DFT results

We ran SevenNet-0+D3(BJ) (machine-learned potential) on a neutral missing F atom (VF) (next to 2 Bi, 8 F, 1 Hg and 1 Na) in trigonal BiF6HgNa (P3) (27-atom cell, from the pure elements) and found that its formation energy is 2.67 eV. We ran PET-OMAD-S (machine-learned potential) on a neutral missing Pd atom (VPd) (next to 12 Pd) in cubic CuPd7 (Fm-3m) (32-atom cell, Pd-rich) and found that its formation energy is 1.49 eV. When a neutral missing Ag atom (VAg) in tetragonal Ag4Pd5 (I4/mmm) (27-atom cell, Ag-rich) is calculated with PET-OMat-S (machine-learned potential), the formation energy is 1.32 eV. When the neutral O interstitial (O_i) in triclinic CrF5SZn (P1) (32-atom cell, from the pure elements) is calculated with LDA (remark: doubtful: it includes the strain energy of another functional's geometry), the formation energy is -2.30 eV. We ran LDA on a neutral Te antisite on the In site (TeIn) (next to 3 S and 3 Te) in rhombohedral ordered In0.5Ga0.5S0.25Te0.75 (R3m) (32-atom cell, from the pure elements) (remark: doubtful: it includes the strain energy of another functional's geometry) and found that its formation energy is 0.82 eV. We ran r2SCAN on a neutral missing O atom (VO) (next to 1 Ge) in monoclinic AlGeLaO5 (C2/c) (48-atom cell, from the pure elements) and found that its formation energy is 3.80 eV. We ran PBEsol on a neutral Ga vacancy in Ir2ZnGa (Fm-3m) (32-atom cell, from the pure elements) (remark: doubtful) and found that its formation energy is 3.54 eV. We ran PBEsol on a neutral missing Si atom (VSi) (site 1 of 7) in rhombohedral CGe2Si7 (R3m) (30-atom cell, from the pure elements) (remark: doubtful: it relaxed to a cell whose proportions differ from the given one's by over 8%) and found that its formation energy is 2.45 eV. When a neutral Br vacancy in NbOBrI2 (C2) (30-atom cell, from the pure elements) is calculated with optPBE-vdW (remark: doubtful: it includes the strain energy of another functional's geometry), the formation energy is 2.57 eV. We ran r²SCAN+rVV10 on a neutral missing Fe atom (VFe) in rhombohedral Co3FeMg2 (R-3m) (24-atom cell, from the pure elements) and found that its formation energy is 1.48 eV. When a neutral Te antisite on the S site (TeS) (site 3 of 3) in monoclinic ordered PbS0.625Se0.125Te0.25 (P2/m) (32-atom cell, from the pure elements) is calculated with r²SCAN+SOC (remark: doubtful: it includes the strain energy of another functional's geometry), the formation energy is 0.26 eV. We ran r2SCAN on a neutral missing As atom (VAs) (site 1 of 6) in orthorhombic As6GaIn6P (Imm2) (28-atom cell, from the pure elements) and found that its formation energy is 2.68 eV. We ran PBEsol on a neutral W antisite on the Zr site (WZr) in trigonal C6Ta3WZr2 (P-3m1) (36-atom cell, from the pure elements) (remark: doubtful) and found that its formation energy is 2.36 eV. When a neutral missing Se atom (VSe) in cubic ordered YSe0.75S0.25 (Pm-3m) (32-atom cell, from the pure elements) is calculated with PET-OMAD-S (machine-learned potential), the formation energy is 3.63 eV. We ran r2SCAN on a neutral Ag vacancy (site 3 of 3) in Ag5Al (P4/mmm) (24-atom cell, Ag-rich) and found that its formation energy is 0.86 eV. We ran r2SCAN on a neutral Al antisite on the Ti site (AlTi) in tetragonal Al2FeMnPt2Ti2 (P-4m2) (32-atom cell, from the pure elements) (remark: doubtful) and found that its formation energy is -0.62 eV. We ran r²SCAN+D3(BJ) on the neutral F interstitial (F_i) in monoclinic In5Te8Zn (C2) (28-atom cell, from the pure elements) (remark: doubtful: it includes the strain energy of another functional's geometry) and found that its formation energy is -4.17 eV. We ran AM05 on a neutral missing O atom (VO) (site 3 of 7) in triclinic BaCrO7P2 (P-1) (44-atom cell, from the pure elements) (remark: doubtful: it includes the strain energy of another functional's geometry) and found that its formation energy is 3.97 eV. We ran PET-MAD-S 1.6 (machine-learned potential) on a neutral La-on-Ga antisite (4-fold site) in La2Ir4CuGa3 (P-4m2) (30-atom cell, from the pure elements) and found that its formation energy is 0.65 eV. When a neutral Sb-on-As antisite (next to 1 Al and 3 Ga) in Ga2Al2AsSb3 (Pm) (32-atom cell, from the pure elements) is calculated with HSE06 (remark: doubtful: it includes the strain energy of another functional's geometry), the formation energy is 0.37 eV. When a neutral Ga vacancy (site 2 of 2) in CdGa2Se2Te2 (P1) (35-atom cell, from the pure elements) is calculated with r²SCAN+D3(BJ), the formation energy is 3.20 eV. When a neutral missing Y atom (VY) in rhombohedral FeGe2Y (R-3m) (32-atom cell, from the pure elements) is calculated with N12 (remark: not the ground state; doubtful: it includes the strain energy of another functional's geometry), the formation energy is 4.25 eV. We ran LDA on a neutral missing N atom (VN) (site 3 of 3) in trigonal In4N3P (P3m1) (32-atom cell, from the pure elements) (remark: doubtful: it includes the strain energy of another functional's geometry) and found that its formation energy is 2.25 eV. We ran r2SCAN on a neutral missing K atom (VK) in tetragonal ordered Cs0.5K0.5NaTe (P4mm) (24-atom cell, from the pure elements) and found that its formation energy is 2.86 eV.